Calculated properties

| Compound | Space group | Case | Theory | Remark | Result |
|---|---|---|---|---|---|
| gas-phase dissociative electron attachment e⁻ + SiCl3(OiPr) → SiCl3 + OiPr⁻ | - | - | PBE0-D3(BJ)//ωB97X-D3(BJ) | not checked against measurements | 0 K thermochemical threshold energy 3.19 eV |
| Cu | Fm-3m | A-step kink (close-packed edge, square microfacet) on (111) terraces, unreconstructed, from the vicinal (15 13 23) surface with kinks 11.4 Å apart and terraces 8.3 Å wide, for the Cu atom with 11 neighbours within 3.03 Å | DFT-PBEsol | - | outward displacement from the bulk position normal to the vicinal surface 0.03 Å; average bond length change relative to bulk -0.2 %; occupied d-band center relative to the Fermi level -2.82 eV |
| amorphous Ga-Zn-O with Ga:Zn = 1:1 | - | Ga atom (bonded to 4 O; 3.13 Å from the defect) at interstitial H (charge +1; as a hydroxyl; nearest metals Ga at 2.2 Å, Zn at 2.4 Å, Zn at 2.5 Å, Zn at 2.6 Å and Ga at 2.7 Å) | DFT-r2SCAN | not checked against measurements; a learned potential made the glass; without the cell's charged background, about 0.2 eV higher per unit of positive charge; with the core hole its sign may differ | initial-state Ga 1s binding energy relative to the average for gallium in the defect-free film 0.13 eV; change in the atom's initial-state Ga 1s binding energy on introducing the defect 0.04 eV |
| clean Mo(110) surface | - | methanesulfonic acid adsorbed, 1.12 nm² cell, gas at 10 Pa | transition-state theory on optB88-vdW//r2SCAN+rVV10 | not checked against measurements; a lower, reacted state exists | log10 of the fractional coverage of physisorbed or chemisorbed intact molecules in equilibrium with the gas at 250 °C, not counting reactions -3.2 |
| HfO2 | Pca21 | C on O's site, in its lowest form at each charge | DFT-HSE06 | the supercell may bias an open shell's anisotropy; a charge isn't stable at this strain; not checked against measurements | thermodynamic transition level ε(+1/-1) relative to the valence band maximum at a hydrostatic volumetric strain of +1.5% 3.069 eV; Fermi level above E$_{V}$ at which the stable charge state changes between +1 and -1, with +2% biaxial strain in the (001) plane 3.199 eV |
| amorphous InGaZnO$_{4}$ (a-InGaZnO$_{4}$) | - | O atom (bonded to 3 In; 3.34 Å from the defect) at an O vacancy (charge +2; the missing O was bonded to 1 In, 1 Ga and 1 Zn; nearest metals Zn at 2.3 Å, In at 2.6 Å, Ga at 2.7 Å, Zn at 3.2 Å and In at 3.4 Å) | LAK on r2SCAN geometries | such values missed their lab check; a learned potential made the glass | ¹⁷O QCC (C_Q) 4.61 MHz |
| Σ3 (110) twist grain boundary in fcc Rh | - | - | RPBE | not checked against measurements; the cut leaves faces that lie above the crystal's plain ones | work of separation, W$_{sep}$ 3.45 J m-2 |
| RhClBr⁻ formation by gas-phase elimination of atomic Cl from RhCl₂Br⁻ | - | - | ωB97M-V//ωB97X-D3(BJ) | not checked against measurements; a ground state's spin is unsure | dissociation energy D_0 2.78 eV |